Task: estimate the r2SCAN+rVV10 result for ZnS(110) (F-43m) covered by Hf₂Ge(112) (I4/mcm) (remark: this method failed a lab check: work of separation).
Answer: separation work 2.07 J m⁻²